Crystal	Space group	System	Theory	Result
FeSi-type RuSi	P213, #198	(001) surface plane, 7.0 Å thick layer	PBEsol	work function Φ 4.8 eV
S2 W1 Zr1	Pmm2, #25	neutral antisite Zr on the W sublattice, 32-atom supercell, elemental reference states	PET-OMat-S (machine-learned potential)	ΔEf -3.5 eV